Calculated properties

| crystal | symmetry | case | method | remark | result | measured |
|---|---|---|---|---|---|---|
| InAlN2 | Pmn21 | - | PBE+D3(BJ) | - | cell volume per atom 12.7 Å3/atom | - |
| alpha-diplatinum silicide | - | aluminum replacing silicon, 1 in 8 | GGA-PBEsol | - | a-axis lattice constant 3.957 Å; cell length c 5.881 Å; average distance from the dopant site to its 8 nearest neighbors 2.501 Å; change in cell volume per atom 0.267 % | - |
| cubic zirconium oxide sulfide(001) surface | - | 8.6 Å film | HSE06@PBE | - | EA 2.42 eV | - |
| ordered MoS1.25Se0.75 | P3m1, trigonal | neutral sulfur vacancy (site 1 of 5), 36-atom cell, from the pure elements | PET-OMat-S (machine-learned potential) | doubtful: it includes the strain energy of another functional's geometry | defect formation energy 2.95 eV | - |
| ordered HgSe0.4Te0.6 | R3m, rhombohedral | - | Stillinger-Weber (force field) | - | shear modulus (VRH average) 15.74 GPa; VRH-averaged elastic modulus E 42.36 GPa; elastic stiffness coefficient c11 68.75 GPa; elastic stiffness coefficient c12 35.46 GPa; elastic stiffness coefficient c13 32.74 GPa; elastic stiffness coefficient c33 71.15 GPa | - |
| PtS2 | Pa-3 | (110) surface, 10.3 Å film | GGA-PBEsol | - | electron work function 5.49 eV | - |
| ordered Zr0.5Ti0.5Si(010) surface | P21/m, monoclinic | 7.4 Å film | GGA-PBEsol | - | electron work function 3.79 eV | - |
| Nb | I4/mmm | neutral Nb interstitial, under +1.5% of biaxial strain in the (001) plane, 32-atom cell | r2SCAN+D3(BJ) | - | DOS near E_F (about ±0.4 eV) 1.032 states/eV per atom | - |
| Al12 Mg16 Sc1 | I-43m, cubic | tin replacing magnesium (16-fold site), 1 in 16 | r²SCAN | - | substitutional energy 0.30 eV | - |
| Hf1 Se4 W1 | Cm, monoclinic | nanosheet, 1 layer | optB88-vdW | - | calculated electronic band gap 0.00 eV | - |
| Al5 Ga1 Sb6(010) surface | Cm, monoclinic | 6.6 Å film | vdW-DF2 | - | calculated E_g (direct) 0.461 eV | - |
| Bi2Te3 | R-3m | sheet, 1 layer | PBE+D3(BJ) | - | VBM depth below vacuum 5.35 eV | Bi2Te3 (R-3m): ionisation energy = 5.3 eV (photoemission threshold) |